Crystal, Symmetry, Case, measured, Functional, Remark, Result
MnZnPI, Cm, "+2.25% biaxial strain in the (010) plane, other dimensions held", -, GGA-PBE, -, mean distance to the closest neighbouring atom 2.446 Å; shortest P–neighbor distance in the first coordination shell 2.264 Å; longest P bond length in the first coordination shell 2.438 Å
Sc3In2AlN6, P3m1, -, -, PET-MAD-S 1.6 (machine-learned potential), -, min. optical phonon freq. at Γ (imag. as negative) 57.81 cm-1
C, Fd-3m, -, "band gap 5.4 eV (diamond, 300 K)", GGA-PBEsol, -, calculated bandgap energy 4.0 eV
AgCu3Ni2Sn2, Amm2, -, -, GGA-PBEsol, doubtful: it includes the strain energy of another functional's geometry, ΔE_f 0.0 eV atom⁻¹